{"compound": "triclinic AgSnF6", "space_group": "P-1", "system": "300 K", "method": "r²SCAN", "median velocity of phonons carrying heat along the worst-conducting direction [km/s]": 1.6, "median lifetime of phonons carrying heat along the worst-conducting direction [ps]": 4.2}
{"compound": "LaCo3O6", "space_group": "C2/m", "system": "at 600 K", "method": "r²SCAN+U", "median group velocity v_g of the heat carriers in the direction of maximum thermal conductivity [km/s]": 3.4, "median lifetime of the phonons responsible for heat conduction along the easiest heat-flow direction [ps]": 3.1}
{"compound": "monoclinic CsTi2Cl7", "space_group": "P21/m", "system": "300 K", "method": "r²SCAN+U+rVV10", "median group velocity v_g of the heat carriers in the direction of maximum thermal conductivity [km/s]": 1.3, "median lifetime of the phonons responsible for heat conduction along the easiest heat-flow direction [ps]": 2.6}
{"compound": "orthorhombic Ba3Ga2N4", "space_group": "Pnna", "system": "600 K", "method": "r²SCAN", "median velocity of phonons carrying heat along the worst-conducting direction [km/s]": 1.5, "median lifetime of phonons carrying heat along the worst-conducting direction [ps]": 4.2}
{"compound": "orthorhombic Ba2MgSnS5", "space_group": "Cmc21", "system": "300 K", "method": "r²SCAN+rVV10", "median group velocity v_g of the heat carriers in the direction of maximum thermal conductivity [km/s]": 1.4, "median lifetime of the phonons responsible for heat conduction along the easiest heat-flow direction [ps]": 3.0}
{"compound": "trigonal RbGeIO6", "space_group": "P312", "system": "300 K", "method": "r²SCAN", "median group velocity v_g of the heat carriers in the direction of maximum thermal conductivity [km/s]": 2.3, "median lifetime of the phonons responsible for heat conduction along the easiest heat-flow direction [ps]": 6.2}
{"compound": "orthorhombic La2SnO2S3", "space_group": "Pnma", "system": "300 K", "method": "r²SCAN", "median group velocity v_g of the heat carriers in the direction of maximum thermal conductivity [km/s]": 2.0, "median lifetime of the phonons responsible for heat conduction along the easiest heat-flow direction [ps]": 6.7}
{"compound": "β-Zn3As2O6", "system": "300 K", "method": "r²SCAN", "median group velocity v_g of the heat carriers in the direction of maximum thermal conductivity [km/s]": 1.6, "median lifetime of the phonons responsible for heat conduction along the easiest heat-flow direction [ps]": 9.3}